First-principles data

Compound; Space group; Case; Method; Average DOS within approximately ±0.4 eV of the Fermi level [states/eV per atom]
AlTa2HfC2; P63/mmc; Ti dopant on a Hf site, 25% Ti; LDA; 0.280
Mg2Pt6B; Fm-3m; Ag substituting for Mg, 1 in 8; optPBE-vdW; 0.543
SnIn2Pd4Ca; R-3m; -; MVS; 0.320
Ru2SrGeP; I4mm; Ca dopant on a Sr site, 20% Ca; PBEsol; 0.466